| Crystal | Space group | Theory | Remark | ΔE_f [eV/atom] |
|---|---|---|---|---|
| CaHg3STe3 | Amm2 | DFT (PBEsol) | - | -0.35 |
| monoclinic AuCoInSb | P2/m, #10 | DFT (r2SCAN) | - | 0.02 |
| orthorhombic Al5Mn2Re | Amm2, #38 | AM05 | doubtful: it includes the strain energy of another functional's geometry | -0.16 |
| rhombohedral CsF6Pt | R-3m, #166 | PET-MAD-S 1.6 (machine-learned potential) | - | -1.95 |
| Ta2NbGe2 | P4/mbm | DFT (LDA) | doubtful: it includes the strain energy of another functional's geometry | -0.37 |
| monoclinic HfLuN4Zr2 | P2/m, #10 | DFT (PBEsol) | - | -1.94 |
| orthorhombic Bi2Cu2HfO4SSe | Cmcm, #63 | r2SCAN+rVV10 | doubtful: it includes the strain energy of another functional's geometry | -1.63 |
| Pd7Cd | Fm-3m | PET-MAD-S 1.6 (machine-learned potential) | - | -0.16 |
| orthorhombic AlCY | Cmcm, #63 | rMS-RPBEl | doubtful: it includes the strain energy of another functional's geometry | -0.48 |
| orthorhombic CdCu4HgI8 | Amm2, #38 | DFT (r2SCAN) | - | -0.49 |
| MnSnSb2O8 | Cmmm | hybrid DFT (HSE06) | not the ground state | -1.57 |
| Ta2RhTe6 | C2/m | optB86b-vdW | doubtful: it includes the strain energy of another functional's geometry | -0.31 |
| La4SnPbGe4 | P4/m | PET-OMat-S (machine-learned potential) | - | -0.79 |
| cubic Al3Co8Mg4Si | Pm-3m, #221 | SevenNet-l3i5 (machine-learned potential) | - | -0.29 |
| orthorhombic GaHS | Amm2, #38 | SevenNet-0+D3(BJ) (machine-learned potential) | doubtful: it relaxed to a cell whose proportions differ from the given one's by over 8% | -0.32 |
| monoclinic AlNa2NiO4 | P2/m, #10 | DFT (r2SCAN) | not the ground state | -2.14 |